Crystal, Space group, Functional, Remark, Result
BaSrAs, P3m1, r2SCAN+rVV10, -, field gradient Vzz (Ba) -2.39 ×10²¹ V/m²; field gradient's asymmetry (Ba) 0.00; quadrupole coupling size (Ba) 13.6 MHz; highest NQR line (Ba) 6.81 MHz; field gradient Vzz (Sr) 1.68 ×10²¹ V/m²; field gradient's asymmetry (Sr) 0.00
Na3Ac2BiS6, C2/m, r2SCAN+rVV10, -, mean Bader charge (Na) 0.86 e; mean Bader charge (Bi) 1.36 e; mean Bader charge (Ac) 2.04 e; mean Bader charge (S) -1.34 e
tetragonal MoTi3C4, No. 139, DFT-r2SCAN, "metallic, and in good metals electrons carry most of the heat", electronic thermal conductivity by Wiedemann Franz at 300 K (PBEsol) 25 W/(m K); bulk over shear modulus 1.34; longitudinal sound speed 9.90 km/s; transverse sound speed 6.05 km/s; mean sound speed 6.68 km/s; Debye temperature 919 K; minimum lattice thermal conductivity 2.6 W/(m K)
monoclinic Sm2LaCs3Te6, No. 12, r2SCAN+rVV10, 4f levels left out, energy above hull 1 meV/atom; density 5.41 g/cm³; formation energy with spin-orbit coupling -1.693 eV/atom